Simulation summary

- Ca2AgCu2(100) in C2/c, monoclinic, slab thickness = 14.2 Å: HSE06 E_vac − EF 2.71 eV
- NiCu2(0001) in P-3m1, trigonal, slab thickness = 18.4 Å: MS-B86bl E_vac − EF 4.77 eV
- Ni5Ga4Al in P4/mmm, (110) surface, 4.1 Å film: HSEsol E_vac − EF 4.90 eV
- Ta in Im-3m, (311) surface, 6.4 Å film: vdW-DF2 E_vac − EF 4.27 eV; vs measured: Ta (bcc (A2), Im-3m): work function = 4.25 eV (thermionic emission)